Calculated properties

According to PET-OMAD-S (machine-learned potential), CuInW2O8 (C2/c) (+0.5% biaxial strain in the (001) plane) has an E_strain of 0.247 meV per atom and a mean biaxial stress (tension positive) of 0.718 GPa.

According to revPBE+D3(BJ), cubic mercury(II) telluride (F-43m) (ε_[001] = +2.4%, uniaxial) has an E_strain of 0.990 meV per atom and a σ_uniaxial (tensile > 0) of 0.403 GPa.

According to Stillinger-Weber (force field), α-gallium mononitride (ε_[1-100] = -2%, uniaxial) has an E_strain of 4.035 meV per atom and a σ_uniaxial (tensile > 0) of -5.580 GPa.

According to GFN1-xTB (tight binding), Co2Ni2GeSi3 (Pm) ((001)-plane biaxial strain: -1.5%, cell clamped out of plane) has an E_strain of 5.270 meV per atom and a mean biaxial stress (tension positive) of -4.728 GPa.

According to LAK, CdInAlO4 (R3m) ((0001)-plane biaxial strain: +1.5%, cell clamped out of plane) has an E_strain of 5.201 meV per atom and a mean biaxial stress (tension positive) of 4.721 GPa.

At the PET-MAD-S 1.6 (machine-learned potential) level, Al6As5Sb (P3m1) (+1% isotropic strain within the (0001) plane) shows an E_strain of 2.015 meV per atom and a mean biaxial stress (tension positive) of 1.358 GPa.

At the Stillinger-Weber (force field) level, ordered ZnSe0.75Te0.25 (Cm) (ε_[010] = +3%, uniaxial) shows an E_strain of 6.500 meV per atom and a σ_uniaxial (tensile > 0) of 2.766 GPa.

At the PBEsol level, A15 triniobium aluminide (+0.5% isotropic strain within the (110) plane) (remark: doubtful) shows an E_strain of -1.718 meV per atom.

At the PET-MAD-S 1.6 (machine-learned potential) level, ordered Mo0.5W0.5N (P-6m2) (+0.8% isotropic strain within the (10-10) plane) shows an E_strain of 1.986 meV per atom and a mean biaxial stress (tension positive) of 4.249 GPa.

According to PET-OMat-S (machine-learned potential), Ti5Sn3 (P6_3/mcm) (+1.2% isotropic strain within the (0001) plane) has an E_strain of 4.236 meV per atom and a mean biaxial stress (tension positive) of 2.863 GPa.

According to PBE, rock-salt InN (Fm-3m) (-1.6% uniaxial strain along [001]) has an E_strain of 1.940 meV per atom and a σ_uniaxial (tensile > 0) of -3.114 GPa.

According to PBEsol, YNbO4 (yttrium orthoniobate) (P2_1/c) ((001)-plane biaxial strain: +2.4%, cell clamped out of plane) has an E_strain of 16.33 meV per atom and a mean biaxial stress (tension positive) of 8.361 GPa.

According to PBEsol, Au3PdCu4Sn4 (Amm2) (ε_[100] = -0.75%, uniaxial) (remark: doubtful) has an E_strain of 0.513 meV per atom.

At the PET-OMat-S+D3(BJ) (machine-learned potential) level, SnSSe (Cm) (-0.8% biaxial strain in the (001) plane) shows an E_strain of 1.298 meV per atom and a mean biaxial stress (tension positive) of -1.112 GPa.

At the SevenNet-0 (machine-learned potential) level, BaSrHf2O6 (P4/mmm) (-1% biaxial strain in the (100) plane) shows an E_strain of 3.343 meV per atom and a mean biaxial stress (tension positive) of -3.761 GPa.

According to MEAM (force field), MnFeCo4Ni2 (P3m1) (+1% isotropic strain within the (0001) plane) has an E_strain of 2.358 meV per atom and a mean biaxial stress (tension positive) of 3.272 GPa.

According to MACE-MPA-0 (machine-learned potential), InCu7O4 (P2/m) (+3% isotropic strain within the (100) plane) has an E_strain of 4.169 meV per atom and a mean biaxial stress (tension positive) of 1.554 GPa.

At the GFN1-xTB (tight binding) level, SnGeSi (P-3m1) (ε_[11-20] = -2.25%, uniaxial) shows an E_strain of 3.208 meV per atom and a σ_uniaxial (tensile > 0) of -1.713 GPa.

At the PET-OMat-S (machine-learned potential) level, TaWCo6 (P-6m2) (uniaxial ε_[0001] = -3%, ε⊥ = 0) shows an E_strain of 16.02 meV per atom and a σ_uniaxial (tensile > 0) of -15.16 GPa.

At the PET-OMat-S (machine-learned potential) level, GeSi2C2Sn (Cm) (-0.75% isotropic strain within the (100) plane) shows an E_strain of 1.392 meV per atom and a mean biaxial stress (tension positive) of -1.966 GPa.

According to PET-OMAD-S+D3(BJ) (machine-learned potential), Y2Sc2AlInN6 (P2/m) (-3% biaxial strain in the (001) plane) has an E_strain of 30.07 meV per atom and a mean biaxial stress (tension positive) of -14.33 GPa.

According to r2SCAN+D3(BJ), BiSbSeTe2 (Cm) (-2.4% uniaxial strain along [100]) has an E_strain of 1.558 meV per atom and a σ_uniaxial (tensile > 0) of -0.648 GPa.

At the PBE level, Sn2GeTe3 (P-3m1) (ε_[1-100] = +0.8%, uniaxial) shows an E_strain of 0.325 meV per atom and a σ_uniaxial (tensile > 0) of 0.478 GPa.

According to MACE-MPA-0 (machine-learned potential), La2Bi (I4/mmm) (+0.75% biaxial strain in the (001) plane) has an E_strain of 0.969 meV per atom and a mean biaxial stress (tension positive) of 0.590 GPa.

According to PBE, GaAl2PAs2 (I-4m2) (+1% isotropic strain within the (001) plane) has an E_strain of 1.521 meV per atom and a mean biaxial stress (tension positive) of 1.103 GPa.

At the rigid-ion Morse (force field) level, CoAl2O4 (Fd-3m) (+3.6% biaxial strain in the (001) plane, other dimensions held) shows an E_strain of 30.72 meV per atom and a mean biaxial stress (tension positive) of 13.36 GPa.

According to PBE, TaO2F (P4/mmm) (-1.2% uniaxial strain along [001]) has an E_strain of 2.618 meV per atom and a σ_uniaxial (tensile > 0) of -4.170 GPa.

According to PBE, ordered Sn0.4Ge0.6Te (Cm) (+1.6% isotropic strain within the (001) plane) has an E_strain of 0.431 meV per atom and a mean biaxial stress (tension positive) of 0.299 GPa.

According to LDA, Se (elemental selenium) (P3_121) (-1% isotropic strain within the (0001) plane) has an E_strain of 0.824 meV per atom and a mean biaxial stress (tension positive) of -0.487 GPa.

At the rev-vdW-DF2 level, ordered GeS0.25Se0.75 (Pm) (-2.4% isotropic strain within the (001) plane) shows an E_strain of 9.017 meV per atom and a mean biaxial stress (tension positive) of -2.707 GPa.

At the PBEsol level, thortveitite-type magnesium diarsenate (-1% isotropic strain within the (001) plane) shows an E_strain of 0.969 meV per atom and a mean biaxial stress (tension positive) of -1.329 GPa.

According to PBEsol, Cu2ZnSnSe4 (I-42m) (-2.4% biaxial strain in the (110) plane, other dimensions held) has an E_strain of 13.59 meV per atom and a mean biaxial stress (tension positive) of -4.059 GPa.